Simulation summary

When a C atom (in C8H24N4Ta; bonded to 3 H and N, and to W of the surface) of reacted Ta(NMe2)5 (split into C8H24N4Ta (on W) and C2H6N (on W)) on bare W(110) (coverage 0.88 per nm²) is calculated with r2SCAN ΔSCF on r2SCAN+rVV10 geometries (remark: not checked against measurements; other products may be lower), the C 1s binding energy shift relative to C bonded to 3 H and N in gas-phase Ta(NMe2)5, with the work function of the adsorbate-free surface added is -0.33 eV, the initial-state part of the C 1s shift (relative to C bonded to 3 H and N in gaseous Ta(NMe2)5, after adding the adsorbate-free surface's work function) is 2.35 eV and the final-state (screening) part of the C 1s shift (relative to C bonded to 3 H and N in gaseous Ta(NMe2)5, after adding the adsorbate-free surface's work function) is -2.68 eV.